Calculated properties

Formula, Symmetry, System, Theory, Remark, Result
clean (111) surface of copper, -, "tricarbonyl(trimethylenemethane)ruthenium adsorbed on a full inhibitor layer of trichloro(propyl)silane (bound by Si(nPr)Cl3 → SiC3H7Cl2* + Cl*; 2.0 per nm²), 10 Pa gas pressure, 1.48 nm² cell", transition-state theory on rev-vdW-DF2//r²SCAN+rVV10, not checked against measurements; with estimated vibrations, "common logarithm of the fraction of sites occupied by the intact molecule at equilibrium at 250 °C, disregarding reactions -9.9"
surface reaction SiH2I2_ads → SiH2I_ads + I_ads on single-crystal Mo(110), -, -, harmonic transition-state theory on optB88-vdW//rev-vdW-DF2, "the same calculation in rev-vdW-DF2 missed its lab check on barriers; it probably has a faster way to split; no saddle, as the path falls straight to the products; a reactant or product has no intact minimum; further bonds break past the saddle", "log10 of the reverse rate constant in s⁻¹ at 300 °C, per site at unit coverages 8.6"
F_O in the TiN(001)/a-Ta2O5/TiN(001) stack with 5.2 excess O per nm², -, "2.0 Å from the outermost atomic plane of the electrode at interface 1, coordinated by 1 Ta and 1 Ti, 8.6×10¹³ cm⁻²", PBEsol, one site in one model; only its sign was checked against measurements, shift in electron barrier height (positive if the EWF increases) -0.05 eV
bare Co(0001), -, "ordered monolayer of the alcohol C4H10O (R-OH → RO* + ½ H2, R = butyl), 3.81 molecules per nm², 1 per cell", optB88-vdW on rev-vdW-DF2 geometries, this kind of calculation missed its lab check; such changes were mostly too negative; noisy by about 0.05 eV, work function shift ΔΦ on coating -1.81 eV
"Zn-doped m-ZrO2 (P21/c), 6.25 cat% Zn, with 3.12% compensating O vacancies", -, "fully relaxed, single Zr30Zn2O62 SQS", r2SCAN, not checked against measurements, shortest edge length of the pseudo-cubic unit cell 5.163 Å; intermediate axis length of the pseudocubic unit cell 5.204 Å; largest of the three pseudocubic cell lengths 5.330 Å
the gas-phase dissociative ionization e⁻ + AlMe2(OAc) → AlMe(OAc) + CH3⁺ + 2 e⁻, -, -, ωB97M-V//ωB97X-D3(BJ), not checked against measurements, 0 K thermochemical limit for the reaction 13.56 eV
β-Si3N4(0001) with 6.0 OH and 6.0 NH per nm², -, "reaction O-H* + MoCl5 → O-MoCl4* + HCl at a full inhibitor layer of (dimethylamino)trimethylsilane (bound by SiMe3(NMe2) + H* → SiC3H9* + C2H7N; 2.0 per nm²), 1.50 nm² cell", optB88-vdW//r²SCAN+rVV10, not checked against measurements; the slab has a lower form, reaction energy from the separated reactants to the separated products 0.65 eV
N on O's site in amorphous In-Zn oxide (In:Zn = 1:3), -, "at an O site originally bonded to Zn at 1.93 Å, Zn at 1.96 Å, In at 2.17 Å, Zn at 2.19 Å, Fermi level at the conduction band minimum, against ½N2 and ½O2", HSE06 (relaxed in HSE06), "a learned potential made the glass; not checked against measurements, and a related check on crystals missed; one site in one model", formation energy in charge state +1 4.79 eV; formation energy in charge state 0 4.48 eV; formation energy in charge state -1 3.90 eV
OH-terminated α-quartz SiO2(0001) with 9.7 OH nm⁻² as geminal silanols, -, "Cl atom (bonded to Ta; Cl-Ta 2.26 Å) of intact adsorbed TaCl5, coverage = 0.70/nm2", r²SCAN on r²SCAN+rVV10 geometries, -, "ground-state q_Bader(Cl) -0.46 e; QTAIM charge of Cl in the presence of the core hole, including the hole's charge 0.14 e; ΔN_Bader of the adsorbate (core-hole state minus ground state, overestimates charge transfer) 0.11"
hafnon (hafnium orthosilicate), -, oxygen-site phosphorus (PO), DD-RSH-CAM, this method missed its lab check on levels, ZPL for capture of a valence-band hole (initial charge state -1) 5.16 eV; relaxation energy for hole capture in charge state -1 0.99 eV; avg. phonon energy (h⁺ capture at q = -1) 73 meV; lower-bound Huang-Rhys factor for capture of a hole by the defect with charge -1 13.6; classical barrier ΔEb for non-radiative hole capture in the -1 charge state 4.39 eV; photoluminescence peak energy for radiative recombination of a valence-band hole with the defect in charge state -1 4.17 eV
layered perovskite Sr3Ti2O7 (Ruddlesden-Popper) with 2 La in place of Sr and 2 Sc in place of Ti for every 2 formula units, -, "lowest arrangement found, stress-free, space group P-1, the ideal Ruddlesden-Popper cell's axes a ≤ b", LDA, the same calculation in PBEsol on the r2SCAN+rVV10 structure missed its lab check, electronic dielectric constant along a 4.98; relative permittivity at optical frequencies for E ∥ b 5.04; ε∞ (E ∥ c) 4.97
"anatase TiO2:Y (2 Y replacing Ti, 1 O vacancy, 12-formula-unit cell)", -, "energetically preferred among sampled configurations, mechanically free, P1 structure, axes a ≤ b of the anatase parent cell", LDA, "not checked against measurements; the cell is polar, so this may be a frozen ferroelectric's response; includes local shifts around the defects", polarization P from ionic displacements and formal charges 1.2 μC/cm2
gas-phase reaction Sc(acac)3 → Sc(acac)2 + acac, -, acac: acetylacetonate, a collision-limit estimate on ωB97M(2)//PBE0-D3(BJ) with Lindemann falloff, not checked against measurements, "upper bound on the rate constant as log10(k/s⁻¹), 300 °C, 100 Pa N2 -24.7"
amorphous 1:3:2 indium-gallium-zinc oxide, -, "O atom (bonded to 2 Ga and 1 Zn; 2.59 Å from the defect) at an O vacancy holding one H (charge +1; as H on metal; the missing O was bonded to 3 Ga; nearest metals Ga at 1.7 Å, Ga at 2.0 Å, Ga at 2.2 Å, Ga at 3.5 Å and Ga at 3.5 Å)", r2SCAN, such values missed their lab check; a learned potential made the glass, ¹⁷O C_Q 5.98 MHz; electric-field-gradient (EFG) asymmetry η 0.70
gas-phase reaction Hf(OMe)3(OEt) → HfH(OMe)3 + MeCHO, -, -, transition-state theory on CCSD(T)//ωB97M-V, not checked against measurements; the saddle lies below the separated products, base-10 logarithm of the high-pressure limiting rate constant (in s⁻¹) at 200 °C -10.5; base-10 logarithm of the high-pressure limiting rate constant (in s⁻¹) at 300 °C -6.3; base-10 logarithm of the high-pressure limiting rate constant (in s⁻¹) at 400 °C -3.3
amorphous InGaZnO4 (cooled at 3 K/ps), -, "Ga atom (bonded to 6 O; to 5 O without the defect; 2.41 Å from the defect) at interstitial H (charge -1; as a hydroxyl; nearest metals Ga at 2.4 Å, Ga at 2.5 Å, Zn at 2.5 Å, Ga at 2.6 Å and In at 2.7 Å)", LAK on r²SCAN geometries, "such values missed their lab check; a learned potential made the glass; metals trap two of the electrons, and in HSE06 such forms are almost never as stable as charge +1; includes a lasting rearrangement of the glass", ⁷¹Ga quadrupole coupling constant (C_Q) 17.1 MHz
S substituting for Si at the coincidence interface of tetragonal MoSi2(110) with two sheets of graphene, -, "most stable site, one solute atom per 0.71 nm², matched at 4:13 surface cells, rotated by 13.9°, graphene strained by 2.1% and 1.8%", r²SCAN+rVV10, "an idealized interface, with no sites tried inside the graphene", minimum S-Si distance from the solute 2.10 Å; minimum S-Mo distance from the solute 2.45 Å; Bader charge of solute S -1.18 e; atomic volume of the S solute (Voronoi) 18.6 Å^3
amorphous-phase AlN, -, "one Ar atom, passing through a ring of 5 Al and 5 N at one periodic cell's bottleneck, centred 1.68 Å from the nearest atom of the undisturbed structure, closest contact 2.36 Å between Ar of the gas and N of the glass", rev-vdW-DF2 on r²SCAN+rVV10 geometries, not checked against measurements; a learned potential made the glass; bonds of the glass change; a lower path may be missing, "permeation activation energy EP (maximum along the most favorable pathway through the glass, measured from the free gas) 7.36 eV; diffusion barrier (highest point on the lowest-barrier path through the glass, relative to the lowest-energy site) 4.03 eV"
"(Al, F) co-substituted perovskite SrTiO3 (1 Al on Ti sites and 1 F on O sites per 8 formula units)", -, "most stable configuration found, fully relaxed, P1 symmetry, pseudocubic a ≤ b ≤ c", r²SCAN+rVV10, not checked against measurements; its symmetry isn't settled, a-axis length 3.874 Å; b lattice parameter 3.874 Å; lattice parameter c 3.909 Å; V/f.u. 58.66 Å^3; average cation–anion–cation bond angle between linked octahedra 174.9 degrees
gas-phase dissociation GaCl(NMe2)2⁺ → GaCl(NMe2) + NMe2⁺, -, -, ωB97M-V//ωB97X-D3(BJ), "not checked against measurements; a ground state's spin is unsure; the ion is taken intact, though it has a lower isomer", energy of dissociation at 0 K 4.11 eV
gas-phase ion-pair formation e⁻ + SiH2(SMe2) → SiH(SMe2)⁺ + H⁻ + e⁻, -, -, r²SCAN-D4//ωB97X-D3(BJ), not checked against measurements, 0 K thermochemical limit for the reaction 8.91 eV
Pca2_1 Hf0.5Zr0.5O2 (111) slab in vacuum (8 cation layers), -, "polar axis: c, ordering: alternate Hf and Zr planes, adsorbates: none", r²SCAN+rVV10, not checked against measurements, "effective coordination number (ECN) in cation layer 7, counting from the positively polarised face 6.6; effective coordination number (ECN) in cation layer 8, counting from the positively polarised face 5.6"
cation-deficient wurtzite Al0.75Sc0.25N with 2.08% of cation sites vacant to compensate Si on 6.25% of cation sites, -, "(0001)-oriented film at -1% biaxial strain, single Al32Sc12Si3N48 special quasirandom structure", r²SCAN+rVV10, -, cell volume normalized per cation site 22.07 Å^3; lattice parameter ratio c/a 1.585; average internal parameter u 0.3886; mean in-plane stress (tensile positive) -3.7 GPa
6-atom Ag cluster on the TiN(111) surface terminated with a monolayer of NH substituting for the next N layer, -, most stable three-dimensional or standing geometry, r²SCAN+rVV10, an idealized termination, "r_min(Ag-Ag) within the cluster 2.66 Å; min. distance to a surface hydrogen atom 2.31 Å; overall charge state of the cluster from Bader charge analysis 0.02 e; ms of the cluster (Hirshfeld, net) 0.0 μ_B; cluster adhesion energy referenced to the unrelaxed gas-phase cluster in its supported shape (positive means bound) 1.89 eV"
O vacancy with 2 added H atoms near the amorphous Al2O3/bixbyite In2O3(001) interface, -, at a depth of 0.1 Å in amorphous Al2O3 from interface 1, HSE06, one site in one model; one charge is only metastable; the passivant doesn't stay bonded at the defect; the defect moves or rebonds away from this site; includes a wider rearrangement of the stack; an unsure charge correction; this method missed its lab check, EV-referenced ε(+4/+3) of bixbyite In2O3 3.47 eV
rutile TiO2 with 1 Al for Ti and 1 interstitial H in 8 formula units, -, "lowest arrangement found, (110) film at +2% biaxial strain, space group P1, the ideal rutile cell's axes a ≤ b", r²SCAN+rVV10, not checked against measurements, a-axis length 4.554 Å; b lattice parameter 4.641 Å; lattice parameter c 3.001 Å; V/f.u. 31.72 Å^3; largest absolute difference between a cell angle and 90° 1.0 degrees
"first TS of Si-N cleavage (SiBN cluster model Si(NH2)3-NHBH2, etching species F⁻, aqueous)", -, "3 further explicit waters, etchant at 1 mol/L, associative path; at this point: Si-F forms", ωB97M-V/SMD//B3LYP-D4, -, Wiberg bond index of the Si–N bond to the leaving group 0.65; IAO charge on the central Si atom 1.75 e; IAO charge on the leaving N -0.94 e; Si-F WBO (bond being formed) 0.14
gaseous Pd(hfac), -, name: (hexafluoroacetylacetonato)palladium, ωB97M-V//ωB97X-D3(BJ), -, contribution of palladium 4d atomic orbitals to the molecular orbital holding the excess electron in the relaxed anion 86 %; contribution of oxygen 2p atomic orbitals to the molecular orbital holding the excess electron in the relaxed anion 6 %; contribution of carbon 2p atomic orbitals to the molecular orbital holding the excess electron in the relaxed anion 4 %; RMS radius of the excess-electron orbital in the relaxed anion 1.4 Å
GaPd2Ca2, "C2/c, monoclinic", "r2SCAN-relaxed structure, b < c < a", PBEsol + Boltzmann transport with a constant relaxation time, the same calculation in r2SCAN missed its lab check on Hall coefficients for a constant mean free path; the mean Hall coefficient's sign depends on the scattering that is assumed; so anisotropic that a polycrystal's value can lie far from the mean, "ordinary Hall effect (OHE) coefficient averaged over orientations at 295 K (weak field, negative for electrons) -5.62 ×10⁻¹⁰ m³/C"
a single Au adatom on monolayer WSe2, -, unreacted with the surface, rev-vdW-DF2, the same calculation in r2SCAN+rVV10 missed its lab check, "atomic binding energy to the surface, referenced to the atom in vacuum (positive if bound) 0.86 eV"
gas-phase dissociation BH2(tBu) → BH(tBu) + H, -, -, ωB97M-V//ωB97X-D3(BJ), not checked against measurements, D_0 4.50 eV
BOC(CH3)(CHC(CH3)(O))(a) fragmentation to acac(a) + B(a) on (211)-oriented rhodium, -, acac: acetylacetonate, harmonic transition-state theory on rev-vdW-DF2, this method missed its lab check on barriers, "log10(kf/s⁻¹) at 200 °C 0.6; log10(kf/s⁻¹) at 300 °C 2.8; log10(kf/s⁻¹) at 400 °C 4.4; log10 of the reverse rate constant in s⁻¹ at 300 °C, per site at unit coverages 5.6"